Computed values

According to binary-encounter-Bethe (BEB) theory on G0W0 levels//ωB97X-D3(BJ), gaseous BMe2(SiCl3) (name: dimethyl(trichlorosilyl)borane) (remark: not checked against measurements) has an E(σ_max) for electron-impact ionization of 68 eV. At the DD-r2SCAN level, Ag on Si's site in α-quartz SiO2 (P3221) (net spin 0 μB at charge -1 and 1 μB at charge -2) shows a (2−/−) level relative to the valence band maximum of 5.95 eV and a (2−/−) level's depth below the conduction band minimum of 4.63 eV. At the r2SCAN on HSE06 geometries level, a substitutional aluminum impurity at the yttrium site complexed with a substitutional germanium impurity at the yttrium site in C-type Y2O3 (charge 0, spin 1/2, on the Y site with 6 O at a mean 2.28 Å and the Y site with 6 O at a mean 2.28 Å, about C1 symmetry, nucleus: O with 1 Ge at 1.86 Å and 3 Y at 2.36 to 2.47 Å, 1.86 Å from the atom with the most spin) (remark: this charge is never the stable one; in a test radical the isotropic part was over 25% off the all-electron value) shows a ¹⁷O isotropic hyperfine coupling constant of -34.9 MHz and an anisotropic ¹⁷O hyperfine coupling constant b (A∥ = a + 2b) of -10.0 MHz. At the r2SCAN on r2SCAN+rVV10 geometries level, intact adsorbed N2 on bare Co(0001) (coverage 1.19 per nm²) shows a work function Φ of the adsorbate/substrate system of 5.04 eV. According to DFT-r2SCAN, an O atom (bonded to 2 In and 1 Ga; 3.25 Å from the defect) at an O vacancy (charge 0; the missing O was bonded to 3 In; nearest metals In at 1.6 Å, In at 1.9 Å, In at 2.3 Å, In at 3.3 Å and In at 3.5 Å) in amorphous indium gallium oxide with an atomic In:Ga ratio of 2:1 (remark: not checked against measurements; a learned potential made the glass; with the core hole its sign may differ) has an initial-state chemical shift of the O 1s binding energy from its mean in the defect-free film of -0.76 eV and a ΔE_B(O 1s, initial state) with respect to the same site in the defect-free cell of -0.05 eV. At the RPBE-D3//r2SCAN+rVV10 level, Si2Cl6 on unpassivated AlN(10-10) (molecularly adsorbed at 1.08 per nm²) (remark: not checked against measurements; at best metastable, as a reacted form is lower in r2SCAN+rVV10) shows a ΔE_ads (negative means binding) of -0.99 eV. At the r2SCAN+rVV10 level, the band of the Si-N stretch of NH2 bonded to Si (mixed with the motion of the slab's own bonds; rock of NH2 bonded to Si; 5 modes per cell) at the reacting site after the step N-H* + HfI4 → N-HfI3* + HI on β-Si3N4(0001) covered with NH2 (6.0 nm⁻²) and NH (6.0 nm⁻²) (1.5 nm² per periodic cell) (remark: such values missed their lab check in r2SCAN+rVV10; the product may have lower forms) shows an ω_harm (lowest mode of the band) of 840 cm^-1, a harmonic wave number of the uppermost mode in the band of 873 cm^-1, a harmonic IR band position for out-of-plane polarization of 868 cm^-1 and an ω_harm (E ∥ surface) of 853 cm^-1. According to rev-vdW-DF2, the bond-breaking step that turns adsorbed H2O into adsorbed OH plus hydrogen adatom on Si/Ti-terminated Ti5Si3(0001) (remark: this method missed its lab check; the program warned about an electronic state) has an E_a from the adsorbed reactant of 0.24 eV and an E_a,app (from the gas-phase reactant) of -0.66 eV. At the DFT-HSE06 level, a substitutional platinum impurity at the zirconium site in monoclinic ZrO2 (total spin moment of 0 μB in the 0 charge state and 1 μB in the -1 charge state) (remark: one charge is never the lowest (negative U); such values missed their lab check) shows an E_rel (q = 0, from the q = -1 geometry) of 1.50 eV, a S_HR in charge state 0, from the geometry of charge state -1 of 27, an energy of the effective phonon mode at charge 0, 1D configuration coordinate for the 0/-1 transition of 51 meV, an E_rel (q = -1, from the q = 0 geometry) of 1.39 eV, a S_HR in charge state -1, from the geometry of charge state 0 of 30 and an energy of the effective phonon mode at charge -1, 1D configuration coordinate for the 0/-1 transition of 42 meV. At the r2SCAN ΔSCF on r2SCAN+rVV10 geometries level, a surface Ti atom (bonded to 5 O, and to S of the adsorbate; 0.8 Å below the adsorbate-free surface's top heavy atom) beside intact adsorbed MeSH on clean (101)-oriented anatase-type TiO2 surface (surface coverage 0.86 nm⁻²) (remark: its lab check passed, but had no case like this; less sure for a transition metal in a compound) shows a Ti 2p3/2 chemical shift referenced to the substrate's own Ti 2p3/2 line of -0.12 eV, a ΔBE_initial(Ti 2p3/2) vs. substrate peak of -0.24 eV and a core-hole screening contribution to the Ti 2p3/2 BE shift relative to the substrate signal of 0.12 eV. At the DFT-r2SCAN level, an O atom (bonded to 1 In and 2 Ga; 3.02 Å from the defect) at an O vacancy (charge +2; the missing O was bonded to 2 In, 1 Ga and 1 Zn; nearest metals Zn at 2.0 Å, Ga at 2.5 Å, In at 2.6 Å, In at 2.7 Å and Ga at 2.8 Å) in a-InGaZnO (In:Ga:Zn = 2:1:2) (remark: such values missed their lab check; a learned potential made the glass) shows a ¹⁷O quadrupole coupling C_Q (eQV_zz/h) of 5.32 MHz and a quadrupole asymmetry parameter η of 0.32. At the DFT-HSE06 level, a complex of one oxygen vacancy and 2 fluorine atoms near the interface of HfO2 on GaN(0001) (Ga-face (0001) GaN/a-HfO2 interface 1, 0.8 Å into the HfO2) (remark: one site in one model; shallow levels aren't counted; includes a wider rearrangement of the stack) shows a defect charge q stable over the whole GaN bandgap of 0.00 e. At the LAK on r2SCAN geometries level, a Ga atom (bonded to 3 O and 1 H; to 4 O without the defect; 1.74 Å from the defect) at an O vacancy holding one H (charge +1; as H on metal; the missing O was bonded to 3 Ga; nearest metals Ga at 1.8 Å, Ga at 1.9 Å, Ga at 2.5 Å, Zn at 3.4 Å and Zn at 3.6 Å) in amorphous gallium zinc oxide with an atomic Ga:Zn ratio of 1:2 (remark: such values missed their lab check; a learned potential made the glass; includes a lasting rearrangement of the glass) shows a NQCC C_Q for Ga-71 of 31.4 MHz. At the TASK level, an O vacancy with added 2 F near the interface of amorphous ZrO2 on amorphous Al2O3 (0.1 Å into the amorphous Al2O3 from interface 1) (remark: one site in one model; a metastable level in HSE06; the glass itself may hold the carrier; a nearby site is lower; a lower state of another sort isn't counted; includes a wider rearrangement of the stack; involves a charge at which the stack's own anions bond to each other; its depth differs with its charge; the same calculation in HSE06 missed its lab check) shows a +2/+1 trap level above the valence band edge of amorphous ZrO2 of 0.09 eV. According to DFT-PBEsol, GaN (F-43m) (in tension along [100], other stresses relaxed) (remark: past the first instability in r2SCAN) has a σ_true at 35% tensile strain of 68.2 GPa, a σ_true at 37.5% tensile strain of 69.7 GPa, a σ_true at 40% tensile strain of 70.2 GPa, a σ_true at 42.5% tensile strain of 69.6 GPa and a σ_true at 45% tensile strain of 68.5 GPa. According to r2SCAN+rVV10, initially bare ZrN(100), after replacing 2.4 N per nm² by 2 O each (0.84 nm² slab cell) (remark: a rebuilt layer, which a real surface needn't reach) has a work function of 3.20 eV and a Δφ vs. the unmodified surface of 0.91 eV. At the DFT-r2SCAN level, an O atom (bonded to 2 In and 2 Zn; 3.15 Å from the defect) at interstitial H (charge -1; as H on metal; nearest metals In at 1.8 Å, In at 1.9 Å, Zn at 2.6 Å, In at 3.2 Å and Zn at 3.5 Å) in amorphous indium zinc oxide with an atomic In:Zn ratio of 2:1 (remark: such values missed their lab check; a learned potential made the glass; usually not the lowest form at this charge; the sign means little, as η is near 1) shows a ¹⁷O quadrupole coupling C_Q (eQV_zz/h) of 1.41 MHz and a quadrupole asymmetry parameter η of 0.94. According to rev-vdW-DF2, the reaction AlH3(N(CH3)3)* → AlH3* + N(CH3)3* on Al/Ir-terminated IrAl(110) precovered with 6.8 Cl per nm² (slab cell with a surface area of 1.02 nm²) has a stretched Al-N bond length in the TS geometry (bond breaking) of 3.43 Å, a magnitude of the imaginary frequency at the transition state in the rigid-slab approximation of 33 cm^-1, a net QTAIM charge on the adsorbate in the transition state of 1.00 e and a ZPE correction to E_a,fwd of -0.12 eV. According to RPBE-D3(0) on r2SCAN+rVV10 geometries, one Se atom on freestanding h-BN monolayer with a 4-atom nanopore (one B and its 3 nearest neighbours missing) (remark: r2SCAN+rVV10 missed the one such barrier measured; bonds of the sheet break open; only between two bound sites, not for getting free; leaving the opening costs more; partly strain, at r2SCAN+rVV10's lattice constant) has a barrier to cross the sheet from the site where it first adsorbs of 1.35 eV. According to DFT-r2SCAN, a substitutional palladium impurity at the aluminum site in CuAu-I Ga0.5Al0.5As (atomically ordered alloy) (remark: this charge state isn't settled) has a nearest-neighbour distance d_NN of Pd (neighbour: As), charge +2 of 2.43 Å, a Pd off-site displacement, q = +2 of 0.01 Å, a nearest-neighbour distance d_NN of Pd (neighbour: As), charge +1 of 2.41 Å, a Pd off-site displacement, q = +1 of 0.19 Å, a nearest-neighbour distance d_NN of Pd (neighbour: As), charge 0 of 2.46 Å and a Pd off-site displacement, q = 0 of 0.03 Å. At the ωB97X-D3(BJ) level, Zr(N(CH3)2)4(g) + N2H4(g) → Zr(N(CH3)2)3(NH2NH)(g) + HN(CH3)2(g) shows a r(Zr–N) for the bond formed in the first product of 2.06 Å, a Mayer bond index for the Zr-N bond formed in the first product of 1.05, a Zr Hirshfeld charge (first product) of 0.65 e, a H-N bond length in the second product (bond formed by the reaction) of 1.01 Å and a Mayer bond order of the second product's new hydrogen–nitrogen bond of 0.98. At the DFT-r2SCAN level, the 12 Zn atoms in a-InGaZnO (In:Ga:Zn = 3:2:1) (sample 5, generated by quenching, no defect introduced) (remark: not checked against measurements; a learned potential made the glass) shows an initial-state ΔBE(Zn 1s), avg. of the 6 atoms bonded to 4 O vs. avg. of all Zn of -0.01 eV and an initial-state ΔBE(Zn 1s), avg. of the 5 atoms bonded to 5 O vs. avg. of all Zn of 0.02 eV. According to DFT-HSE06, a substitutional nitrogen impurity at the oxygen site complexed with a substitutional titanium impurity at the hafnium site in zircon-type HfSiO4 (charge 0, spin 1/2, about Cs symmetry, nucleus: Ti with 7 O at 2.01 to 2.27 Å and 1 N at 2.06 Å, part of the defect, 2.06 Å from the atom with the most spin) (remark: transition-metal guests' couplings missed their lab check) has a principal titanium-47 hyperfine parameter closest to zero of 3.48 MHz, an intermediate-magnitude principal value of the ⁴⁷Ti hyperfine tensor of 4.47 MHz, a ⁴⁷Ti hyperfine matrix eigenvalue with the largest absolute value of 4.81 MHz and a core-polarization contribution to the ⁴⁷Ti isotropic hyperfine coupling of -1.54 MHz. At the DFT-r2SCAN level, the lutetium aluminum silicide LuAlSi (No. 63) (remark: not checked against measurements) shows a ballistic conductance per unit area across the (001) plane of 0.372 ×10¹⁵ S/m², a ballistic conductance per unit area across the (100) plane of 0.528 ×10¹⁵ S/m², a ballistic conductance per unit area across the (010) plane of 0.288 ×10¹⁵ S/m², a ballistic conductance per unit area across the (110) plane of 0.501 ×10¹⁵ S/m², a ballistic conductance per unit area across the (101) plane of 0.472 ×10¹⁵ S/m² and a ballistic conductance per unit area across the (011) plane of 0.365 ×10¹⁵ S/m². At the RPBE level, the zinc sulfide ZnS (No. 216) (under uniaxial tension along [110], all other stress components relaxed) (remark: not checked against measurements) shows an ε_eng at peak tensile stress of 25 %. At the PBEsol on HSE06 geometries level, Zn on Al's site next to Zn on Al's site in α-Al2O3 (R-3c) (charge 0, spin 1, about Ci symmetry, nucleus: O with 3 Al at 1.83 to 1.94 Å and 1 Zn at 1.93 Å, 2.82 Å from the atom with the most spin, mean of 2 alike) (remark: HSE06, which gave the structure, may spread the hole too far) shows a ¹⁷O isotropic hyperfine coupling constant of -4.93 MHz, an anisotropic ¹⁷O hyperfine coupling constant b (A∥ = a + 2b) of -7.60 MHz, a ¹⁷O quadrupole coupling constant of 2.94 MHz and an integrated spin magnetization in the atom's Voronoi volume of 0.091 electrons. At the HSE06 on r2SCAN geometries level, crystalline ZnSe (F-43m) containing 6.25 N_Se impurities per hundred Se sites (1.4×10²¹ cm⁻³) (neutral dopants arranged periodically, fixed undoped r2SCAN cell, without spin-orbit interaction) (remark: not checked against measurements) shows a hole Fermi energy measured down from the top of the valence band of 0.219 eV and a depth of E_F below the CB edge of 2.324 eV. According to DFT (LDA), Zn and Sn co-doped wurtzite AlN (4.17% and 4.17% of cation sites, respectively) (zero stress, single Al44Zn2Sn2N48 SQS, homogeneous polarization switching via the nonpolar h-BN-like phase) (remark: not checked against measurements) has a polarisation switching barrier of 218.4 meV per formula unit, an energy difference between the reversed and initial states at fixed dopant positions of 3.4 meV per formula unit and a spontaneous polarisation along c, taken as half the switched charge of 134.9 μC cm⁻². According to RPBE, a near-interface Si DB (back bonds to 2 Si + 1 O) in HfO2/SiO2/Si(001) model 2 (0.5 Å into the Si from interface 1, the upper (001) face of Si against SiO2, total charge 0, reaction: Si• + NH3 → Si-NH2 + H) (remark: one path at one site in one model; the bonds that change differ from those named; the released atom ends up bonded, not free; not checked against measurements) has a back-reaction barrier, E_b,rev of 1.18 eV. According to DFT-HSE06, a substitutional silicon impurity at the hafnium site complexed with a substitutional tungsten impurity at the hafnium site in ordered Hf0.5Zr0.5O2 (No. 7) (alloy with ordered site occupancies, energetically preferred defect structure taken separately for each charge) (remark: not checked against measurements) has a (0/+) level relative to the valence band maximum of 3.88 eV, a pressure coefficient of ε(+1/0) − E_V of 14 meV/GPa and a d[E_C − ε(+1/0)]/dP of -3 meV/GPa. At the DFT-r2SCAN level, H at the Σ11 (113)[1-10] symmetric tilt grain boundary in fcc Au (one solute atom per 0.71 nm²) (remark: only its sign was checked against measurements) shows an effect of solute on work of separation, per solute atom, Rice-Wang (positive = cohesion-enhancing, negative = embrittling), ground-state solute site on either fracture surface of -0.70 eV and a change in work of separation per area, solute in the most favourable surface site on either side of the fracture of -0.16 J m-2. At the r2SCAN + T-matrix and Boltzmann transport level, a substitutional bismuth impurity at the magnesium site in rocksalt MgO (N_defect = 1e20 cm^-3, charge state +3, free-carrier scattering omitted) (remark: this method missed its lab check on dopants that give free carriers; the defect's scattering is probably a little low) shows a lattice thermal conductivity reduction at 300 K of 40 % and an increase in thermal resistivity at 300 K of 12 m K/kW.